Simulation summary

r2SCAN gives orthorhombic ZnIr$_{3}$B$_{2}$ [#51] a first-neighbor distance r(Ir–B) of 2.09 angstrom and a first-neighbor distance r(Zn–B) of 2.58 angstrom.
r2SCAN gives orthorhombic Al$_{9}$Ga$_{2}$Ca$_{3}$ [#71] a first-neighbor distance r(Ga–Al) of 2.62 angstrom, a closest Al–Al contact distance of 2.63 angstrom, a first-neighbor distance r(Ca–Ga) of 3.10 angstrom and a first-neighbor distance r(Ca–Al) of 3.23 angstrom.
r²SCAN+rVV10 predicts that triclinic C$_{11}$H$_{11}$N$_{5}$O$_{4}$ [#2] has a first-neighbor distance r(H–N) of 1.01 angstrom, a first-neighbor distance r(C–H) of 1.08 angstrom, a first-neighbor distance r(C–O) of 1.23 angstrom, a first-neighbor distance r(O–N) of 1.24 angstrom, a first-neighbor distance r(C–N) of 1.31 angstrom and a closest C–C contact distance of 1.39 angstrom.
r2SCAN gives monoclinic RuBaO$_{4}$Br [#12] a first-neighbor distance r(Ru–O) of 1.71 angstrom, a first-neighbor distance r(Ba–O) of 2.70 angstrom and a first-neighbor distance r(Ba–Br) of 3.18 angstrom.
r²SCAN+U predicts that orthorhombic IrCrO$_{4}$ [#65] has a first-neighbor distance r(Ir–O) of 1.93 angstrom and a first-neighbor distance r(Cr–O) of 1.94 angstrom.
r²SCAN+rVV10 predicts that C10H12Cl4CoN2 [P-1] has a first-neighbor distance r(N–H) of 1.03 angstrom, a first-neighbor distance r(H–C) of 1.08 angstrom and a first-neighbor distance r(Co–Cl) of 2.25 angstrom.
r2SCAN predicts that Zr2Co [Immm] has a first-neighbor distance r(Zr–Co) of 2.47 angstrom.
r²SCAN+rVV10 predicts that orthorhombic UAgBa$_{2}$S$_{5}$ [#36] has a first-neighbor distance r(Ag–S) of 2.45 angstrom, a first-neighbor distance r(U–S) of 2.53 angstrom and a first-neighbor distance r(Ba–S) of 3.02 angstrom.
r2SCAN predicts that monoclinic Zn$_{3}$Pd$_{7}$ [#12] has a first-neighbor distance r(Pd–Zn) of 2.52 angstrom.
r²SCAN+U gives monoclinic Ni$_{3}$P$_{4}$O$_{14}$ [#14] a first-neighbor distance r(P–O) of 1.48 angstrom and a first-neighbor distance r(Ni–O) of 1.88 angstrom.
r2SCAN gives ScMg5Au6 [Immm] a first-neighbor distance r(Mg–Au) of 2.84 angstrom and a first-neighbor distance r(Sc–Au) of 2.85 angstrom.
r²SCAN+rVV10 gives monoclinic BiPbNaO$_{3}$ [#11] a first-neighbor distance r(Bi–O) of 2.10 angstrom, a first-neighbor distance r(Pb–O) of 2.23 angstrom and a first-neighbor distance r(Na–O) of 2.33 angstrom.
r2SCAN predicts that rhombohedral Zn$_{16}$AgCa$_{2}$ [#160] has a closest Zn–Zn contact distance of 2.56 angstrom, a first-neighbor distance r(Ag–Zn) of 2.68 angstrom, a first-neighbor distance r(Ca–Zn) of 3.04 angstrom and a first-neighbor distance r(Ca–Ag) of 3.13 angstrom.
r²SCAN+U gives LiPbPuBr6 [P-31c] a first-neighbor distance r(Li–Br) of 2.77 angstrom, a first-neighbor distance r(Pu–Br) of 2.89 angstrom and a first-neighbor distance r(Pb–Br) of 3.05 angstrom.
r2SCAN gives orthorhombic NiMnAs$_{2}$ [#31] a first-neighbor distance r(Ni–As) of 2.42 angstrom and a first-neighbor distance r(Mn–As) of 2.46 angstrom.
r²SCAN+U predicts that Na3NpBr6 [P21/c] has a first-neighbor distance r(Na–Br) of 2.87 angstrom and a first-neighbor distance r(Np–Br) of 2.88 angstrom.
r2SCAN gives Ni4IrZn3 [Pmma] a first-neighbor distance r(Ni–Zn) of 2.48 angstrom and a first-neighbor distance r(Ni–Ir) of 2.54 angstrom.
r2SCAN predicts that tetragonal Cu$_{4}$CaSi$_{3}$ [#123] has a closest Si–Si contact distance of 2.34 angstrom, a first-neighbor distance r(Cu–Si) of 2.38 angstrom and a first-neighbor distance r(Ca–Si) of 3.07 angstrom.
r2SCAN predicts that trigonal EuGeSbO$_{6}$ [#149] has a first-neighbor distance r(Ge–O) of 1.90 angstrom, a first-neighbor distance r(Sb–O) of 1.98 angstrom and a first-neighbor distance r(Eu–O) of 2.36 angstrom.
r²SCAN+rVV10 gives NaGeVSe3 [P21/m] a first-neighbor distance r(Ge–Se) of 2.47 angstrom, a first-neighbor distance r(V–Se) of 2.47 angstrom and a first-neighbor distance r(Na–Se) of 2.86 angstrom.
r2SCAN gives orthorhombic Al$_{2}$Ta [#63] a closest Al–Al contact distance of 2.71 angstrom and a first-neighbor distance r(Ta–Al) of 2.72 angstrom.
r2SCAN gives trigonal Zn$_{2}$Ni$_{3}$Sb [#164] a first-neighbor distance r(Ni–Zn) of 2.46 angstrom and a first-neighbor distance r(Ni–Sb) of 2.55 angstrom.
r²SCAN+rVV10 gives monoclinic GaPSe$_{4}$ [#15] a first-neighbor distance r(P–Se) of 2.22 angstrom and a first-neighbor distance r(Ga–Se) of 2.41 angstrom.
r2SCAN gives monoclinic Cu$_{3}$Ga$_{2}$Se$_{6}$O$_{18}$ [#14] a first-neighbor distance r(Se–O) of 1.69 angstrom, a first-neighbor distance r(Ga–O) of 1.92 angstrom and a first-neighbor distance r(Cu–O) of 1.93 angstrom.